We ran r2SCAN+rVV10 on a polar Pca2_1 HfO$_{2}$(111) slab between the (0001) faces of two ruthenium electrodes shorted together (6 cation planes thick, hcp Ru strained to fit the film, abrupt single-domain model, polarization counted from cubic fluorite, with 1/2 O added and 1/2 H added for each outermost cation at its top interface, at the bottom electrode) (remark: this method missed its lab check; includes any change in the interface's bonding) and found that its change in electron Schottky barrier height on polarization reversal (P away from minus toward the electrode) is -0.19 eV and its effective interfacial screening length is -0.026 angstrom. When a capacitor stack at 0 V (film: wurtzite AlN (0001), both electrodes: Ru (0001)) (8 cation planes thick, hcp Ru strained to fit the film, abrupt single-domain model, with 1/3 N removed for each outermost cation at its top interface, at the top electrode) is calculated with LDA on r2SCAN+rVV10 geometries (remark: the same calculation in r2SCAN+rVV10 missed its lab check; a band edge may be pinned at the Fermi level; includes any change in the interface's bonding), the change in electron Schottky barrier height on polarization reversal (P away from minus toward the electrode) is 1.78 eV. When a wurtzite-phase Al$_{0.67}$Sc$_{0.33}$N (0001) layer between two grounded Ti-terminated TiN (111) contacts (8 cation planes thick, ordered alloy with zigzag chains of the rarer cation, rock-salt TiN strained to fit the film, single domain, with Y in place of all the outermost cations at its top interface, at the top electrode) is calculated with LDA on r2SCAN+rVV10 geometries (remark: the same calculation in r2SCAN+rVV10 missed its lab check; the electrode is strained by up to 5.6%; an interface reacted; carriers spilled into the film in r2SCAN+rVV10, so barriers and fields reflect a pinned band edge, not the interface; includes any change in the interface's bonding), the change in electron Schottky barrier height on polarization reversal (P away from minus toward the electrode) is -1.51 eV. We ran PBEsol on r2SCAN+rVV10 geometries on a shorted capacitor of polar (Pca21) ZrO2 (001) between Mo(110) electrodes (8 cation planes thick, bcc Mo strained to fit the film, abrupt single-domain model, polarization counted from cubic fluorite, with 1 O removed for each outermost cation at its top interface, at the top electrode) (remark: the same calculation in r2SCAN+rVV10 missed its lab check; includes any change in the interface's bonding) and found that its change in electron Schottky barrier height on polarization reversal (P away from minus toward the electrode) is 0.64 eV. We ran r2SCAN+rVV10 on an MFM capacitor at 0 V (ferroelectric: Pca21 ZrO$_{2}$ (111), both electrodes: V (111)) (6-cation-layer film, bcc-V strained to the film lattice, abrupt monodomain model, polarization referenced to the cubic fluorite phase) (remark: this method missed its lab check; an electrode reconstructed; includes any change in the interface's bonding) and found that its change in electron Schottky barrier height on polarization reversal (P away from minus toward the electrode) is -0.16 eV and its effective interfacial screening length is -0.021 angstrom. When a shorted capacitor of wurtzite Al0.67Sc0.33N (0001) between Pd(110) electrodes (8 cation planes thick, ordered alloy with zigzag chains of the rarer cation, fcc Pd strained to fit the film, abrupt single-domain model) is calculated with PBEsol on r2SCAN+rVV10 geometries (remark: the same calculation in r2SCAN+rVV10 missed its lab check; the electrode is strained by up to 5.6%; an electrode reconstructed; includes any change in the interface's bonding), the change in electron Schottky barrier height on polarization reversal (P away from minus toward the electrode) is 0.70 eV. We ran r2SCAN+rVV10 on a polar Pca2_1 Hf$_{0.5}$Zr$_{0.5}$O$_{2}$(001) slab between the (110) faces of two molybdenum electrodes shorted together (8 cation planes thick, ordered alloy, bcc Mo strained to fit the film, abrupt single-domain model, polarization counted from cubic fluorite, with Hf in place of all the outermost cations at its top interface, at the top electrode) (remark: this method missed its lab check; includes any change in the interface's bonding) and found that its change in electron Schottky barrier height on polarization reversal (P away from minus toward the electrode) is 0.04 eV and its effective interfacial screening length is 0.003 angstrom. We ran LDA on r2SCAN+rVV10 geometries on a shorted capacitor of polar (Pca21) Hf0.5Zr0.5O2 (001) between W(110) electrodes (8 cation planes thick, ordered alloy, bcc W strained to fit the film, abrupt single-domain model, polarization counted from cubic fluorite, with 1/2 O removed for each outermost cation at its top interface, at the bottom electrode) (remark: the same calculation in r2SCAN+rVV10 missed its lab check; includes any change in the interface's bonding) and found that its change in electron Schottky barrier height on polarization reversal (P away from minus toward the electrode) is -0.52 eV.